Ta₃MnFe₈Al₄(210) slab [Pm3̄m] / r2SCAN (remark: may be polar) / surface energy 2.75 J m⁻²
BeSeO4 [P3121] / DD-RSH-CAM with spin-orbit coupling / offset of the lowest direct gap above the band gap calculated with DD-RSH-CAM 0.14 eV
Y₂S₃ [Pnma] / r²SCAN+rVV10 / shear modulus 43 GPa / Young's modulus of elasticity 110 GPa
HfSn₂S₄ [C2/m] / r²SCAN+rVV10 / E_form -1.05 eV per atom